Simulation summary

Formula & Space group & Method & E_form [eV per atom] \\
\hline
monoclinic VFe2Ni6 & #12 & r2SCAN meta-GGA & -0.09 \\
V4Al2CN & P-3m1 & r2SCAN meta-GGA & -0.74 \\
monoclinic RbZnSnCl5 & #15 & r²SCAN+rVV10 & -1.55 \\
orthorhombic Tm3Pd4Ge4 & #71 & r2SCAN meta-GGA & -0.95 \\
monoclinic Pd5Ge2 & #15 & r2SCAN meta-GGA & -0.43 \\
NbCuGa & Amm2 & r2SCAN meta-GGA & -0.27 \\
RbOsIrP2 & I-4m2 & r2SCAN meta-GGA & -0.66 \\
tetragonal FePt3Zn2 & #123 & r2SCAN meta-GGA & -0.48 \\
triclinic CsAs2Te4 & #1 & r²SCAN+rVV10 & -0.29 \\
orthorhombic Cu6Zn5In & #65 & r2SCAN meta-GGA & -0.07 \\
monoclinic FeOsTe4 & #10 & r2SCAN meta-GGA & -0.10 \\
hexagonal Ba3Sr3ZnIn2 & #189 & r2SCAN meta-GGA & -0.25 \\